Calculated properties

PBEsol run on Ag2InSn (P3m1, #156), (0001)-plane biaxial strain: +1.6%, cell clamped out of plane finished: mean nearest-neighbour (NN) spacing = 2.957 angstrom, shortest Sn–X distance (X in the first shell) = 2.990 angstrom, first-shell Sn bond distance (max.) = 3.529 angstrom
PBEsol run on B6Fe4La3Ru4 (Fmm2, #42), [010]–[100] shear strain: +3% finished: mean nearest-neighbour (NN) spacing = 2.222 angstrom, shortest Ru–X distance (X in the first shell) = 2.163 angstrom, first-shell Ru bond distance (max.) = 2.258 angstrom
PBEsol run on Cr3SnP (P-421m), on the lattice of Cr3GeP finished: mean nearest-neighbour (NN) spacing = 2.274 angstrom, average of the 14 shortest interatomic distances from the Sn site = 2.844 angstrom
PBE run on Cd4GaNi5 (P4/m, #83), using the Ni5Zn4Ga cell parameters finished: mean nearest-neighbour (NN) spacing = 2.439 angstrom, average of the 14 shortest interatomic distances from the Cd site = 2.705 angstrom
PBEsol run on Ba2Mn2OSb2 (P6_3/mmc, #194), using the Ba2Mn2Bi2O cell parameters finished: mean nearest-neighbour (NN) spacing = 2.553 angstrom, average of the 3 shortest interatomic distances from the Sb site = 2.823 angstrom
PBE run on Si3SnTi2V2 (Pm, #6), using the Ti2V2Si3Ge cell parameters finished: mean nearest-neighbour (NN) spacing = 2.453 angstrom, average of the 9 shortest interatomic distances from the Sn site = 2.670 angstrom
PBEsol run on HfZr4N5 (C2/m), on the lattice of HfTi4N5 finished: mean nearest-neighbour (NN) spacing = 2.123 angstrom, average of the 6 shortest interatomic distances from the Zr site = 2.144 angstrom
PBE run on SSeSn4Te2 (C2/m, #12), using the Ge4SSeTe2 cell parameters finished: mean nearest-neighbour (NN) spacing = 2.828 angstrom, average of the 6 shortest interatomic distances from the Sn site = 2.895 angstrom
r2SCAN run on Co3IrSi4 (R3, #146), [0001]–[1-100] shear strain: +3% finished: mean nearest-neighbour (NN) spacing = 2.316 angstrom, shortest Co–X distance (X in the first shell) = 2.283 angstrom, first-shell Co bond distance (max.) = 2.820 angstrom
PBE run on Mo2W5 (Fmmm, #69), (100)-plane biaxial strain: +2.25%, cell clamped out of plane finished: mean nearest-neighbour (NN) spacing = 2.791 angstrom, shortest W–X distance (X in the first shell) = 2.791 angstrom, first-shell W bond distance (max.) = 2.799 angstrom
r2SCAN run on GaAl5PAs5 (Cm), on the lattice of InAl5PAs5 finished: mean nearest-neighbour (NN) spacing = 2.458 angstrom, average of the 4 shortest interatomic distances from the Ga site = 2.479 angstrom
PBEsol run on MoTe2, sheet, +2.4% uniaxial strain along a shortest lattice vector finished: mean nearest-neighbour (NN) spacing = 2.695 angstrom, thickness t measured between outermost atomic centres = 3.580 angstrom, shortest Mo–X distance (X in the first shell) = 2.695 angstrom, first-shell Mo bond distance (max.) = 2.712 angstrom, lateral strain ε_lat (in-plane) = -0.542 %
PBEsol run on Al4As5In2N (P3m1, #156), using the Ga2Al4NAs5 cell parameters finished: mean nearest-neighbour (NN) spacing = 2.302 angstrom, average of the 4 shortest interatomic distances from the In site = 2.442 angstrom
PBEsol run on YZn (Pm-3m, #221), using the YCu cell parameters finished: mean nearest-neighbour (NN) spacing = 2.969 angstrom, average of the 8 shortest interatomic distances from the Zn site = 2.969 angstrom
PBEsol run on MoNbPt4Si6 (Pm, #6), uniaxial ε_[010] = -1.5%, ε⊥ = 0 finished: mean nearest-neighbour (NN) spacing = 2.435 angstrom, shortest Si–X distance (X in the first shell) = 2.389 angstrom, first-shell Si bond distance (max.) = 2.701 angstrom
PBE run on GaInSe2, 2D sheet, biaxially strained in plane by -0.75% finished: mean nearest-neighbour (NN) spacing = 2.584 angstrom, thickness t measured between outermost atomic centres = 5.153 angstrom, shortest Ga–X distance (X in the first shell) = 2.532 angstrom, first-shell Ga bond distance (max.) = 2.643 angstrom
PBE run on Pb3Sn (P-4m2, #115), using the GePb3 cell parameters finished: mean nearest-neighbour (NN) spacing = 2.912 angstrom, average of the 4 shortest interatomic distances from the Sn site = 2.899 angstrom
PBE run on B2CoFe (Pmn2_1, #31), (001)-plane biaxial strain: +1.5%, cell clamped out of plane finished: mean nearest-neighbour (NN) spacing = 1.971 angstrom, shortest B–X distance (X in the first shell) = 1.825 angstrom, first-shell B bond distance (max.) = 1.825 angstrom
PBE+D3(BJ) run on Al2MgO6Sn (P-3m1, #164), (0001)-plane biaxial strain: -3%, cell clamped out of plane finished: mean nearest-neighbour (NN) spacing = 1.867 angstrom, shortest Mg–X distance (X in the first shell) = 2.060 angstrom, first-shell Mg bond distance (max.) = 2.060 angstrom
PBEsol run on CaBe2Ge2-type Ir2LaSi2, uniaxial ε_[001] = +2%, ε⊥ = 0 finished: mean nearest-neighbour (NN) spacing = 2.596 angstrom, shortest La–X distance (X in the first shell) = 3.181 angstrom, first-shell La bond distance (max.) = 3.327 angstrom
PBE+D3(BJ) run on 1T-HfS2 (P-3m1, #164), [1-100]–[11-20] shear strain: +1.12% finished: mean nearest-neighbour (NN) spacing = 2.531 angstrom, shortest Hf–X distance (X in the first shell) = 2.531 angstrom, first-shell Hf bond distance (max.) = 2.540 angstrom
r2SCAN run on BiBr6K2Rb (Fm-3m, #225), using the K2RbBiI6 cell parameters finished: mean nearest-neighbour (NN) spacing = 3.314 angstrom, average of the 2 shortest interatomic distances from the Br site = 3.241 angstrom
PBEsol run on SbTe4 (P4/mcc), on the lattice of NbTe4 finished: mean nearest-neighbour (NN) spacing = 2.909 angstrom, average of the 8 shortest interatomic distances from the Sb site = 3.182 angstrom
PBEsol run on Nb4VN5 (P-6m2), +2% biaxial strain in the (0001) plane, other dimensions held finished: mean nearest-neighbour (NN) spacing = 2.201 angstrom, shortest Nb–X distance (X in the first shell) = 2.222 angstrom, first-shell Nb bond distance (max.) = 2.234 angstrom
PBE run on O6SnSr2Ti (P4/mmm, #123), [110]–[001] shear strain: +4.5% finished: mean nearest-neighbour (NN) spacing = 2.143 angstrom, shortest Sn–X distance (X in the first shell) = 2.021 angstrom, first-shell Sn bond distance (max.) = 2.064 angstrom
r2SCAN run on MgO5Zn4 (R-3m, #166), (0001)-plane biaxial strain: -1.5%, cell clamped out of plane finished: mean nearest-neighbour (NN) spacing = 2.104 angstrom, shortest Zn–X distance (X in the first shell) = 2.115 angstrom, first-shell Zn bond distance (max.) = 2.125 angstrom
r2SCAN run on AsB4P2Sb (Pmm2, #25), uniaxial ε_[001] = +2%, ε⊥ = 0 finished: mean nearest-neighbour (NN) spacing = 2.043 angstrom, shortest P–X distance (X in the first shell) = 2.002 angstrom, first-shell P bond distance (max.) = 2.035 angstrom
PBE run on Cu3In2O6Sc (C2/m, #12), uniaxial ε_[100] = -2.25%, ε⊥ = 0 finished: mean nearest-neighbour (NN) spacing = 1.908 angstrom, shortest Cu–X distance (X in the first shell) = 1.818 angstrom, first-shell Cu bond distance (max.) = 1.827 angstrom
PBEsol run on GeSi2N4 (Pm), +2.25% shear strain between [001] and [010] finished: mean nearest-neighbour (NN) spacing = 1.749 angstrom, shortest Si–X distance (X in the first shell) = 1.724 angstrom, first-shell Si bond distance (max.) = 1.766 angstrom
LDA run on Sb2Se2Te, 2D sheet, biaxially strained in plane by +1.6% finished: mean nearest-neighbour (NN) spacing = 2.892 angstrom, thickness t measured between outermost atomic centres = 6.782 angstrom, shortest Sb–X distance (X in the first shell) = 2.792 angstrom, first-shell Sb bond distance (max.) = 2.977 angstrom
r²SCAN+rVV10 run on Ge4SSe3 (Pm, #6), uniaxial ε_[100] = +2%, ε⊥ = 0 finished: mean nearest-neighbour (NN) spacing = 2.506 angstrom, shortest Ge–X distance (X in the first shell) = 2.416 angstrom, first-shell Ge bond distance (max.) = 2.571 angstrom
PBEsol run on MoO2 (P4_2/mnm, #136), using the HfO2 cell parameters finished: mean nearest-neighbour (NN) spacing = 2.017 angstrom, average of the 6 shortest interatomic distances from the Mo site = 2.083 angstrom